HSE06 hybrid DFT gives Co_La in hexagonal lanthanum oxide (P3̄m1) (charge +1, spin 5/2, about C3v symmetry, nucleus: Co with 4 O at 1.79 to 1.84 Å, part of the defect and with the most spin) (remark: transition-metal guests' couplings missed their lab check; the orbital term is left out, and may be large) an A_iso(⁵⁹Co) of -144 MHz and an axial hyperfine interaction constant b for Co-59 (A∥ = a + 2b) of -2.61 MHz.
PBEsol on HSE06 geometries gives Co_Ti in rutile titanium dioxide (charge 0, spin 1/2, about C1 symmetry, nucleus: Co with 6 O at 1.85 to 1.91 Å, part of the defect and with the most spin) (remark: transition-metal guests' couplings missed their lab check; a lower, rearranged state exists; the orbital term is left out, and may be large) an A_iso(⁵⁹Co) of -102 MHz and an axial hyperfine interaction constant b for Co-59 (A∥ = a + 2b) of -117 MHz.